## free-standing (-101) slab of monoclinic (P21/c) HfO2 with 10 cation layers, clean slab
PBEsol on r2SCAN+rVV10 geometries results
remark: not checked against measurements
E_surf (mean of both faces): 1.5 J m⁻²
ΔE_tot w.r.t. the bulk P21/c phase: 323.7 meV per cation
magnitude of the vacuum-level offset between the two faces: 0.01 eV

## free-standing (001) slab of monoclinic (P21/c) ZrO2 with 8 cation layers, 27 Å² surface cell, 2 × (one O swapped for 2 F) on each of the top and bottom faces
r2SCAN on r2SCAN+rVV10 geometries results
remark: not checked against measurements
E_surf (mean of both faces, relative to the crystal and free HF and H2O at 0 K): -1.1 J m⁻²
relative energy (references: monoclinic P21/c bulk, free HF and free H2O, 0 K): -229.9 meV per cation
surface reaction energy for HF on the bare film, per O swapped for 2 F with H2O eliminated (negative if downhill): -2.246 eV
magnitude of the vacuum-level offset between the two faces: 0.00 eV

## free-standing Hf0.5Zr0.5O2 slab (parent phase: tetragonal P42/nmc, orientation: (101), cation layers: 5), indices based on a 3.6 × 3.6 × 5.2 Å unit cell, layered Hf/Zr ordering, bare surfaces
r2SCAN+rVV10 results
remark: not checked against measurements
E_surf (mean of both faces): 1.5 J m⁻²
ΔE_tot w.r.t. the bulk P21/c phase: 519.0 meV per cation
bulk energy of the parent phase with respect to monoclinic P21/c bulk: 94.9 meV per cation
magnitude of the vacuum-level offset between the two faces: 0.02 eV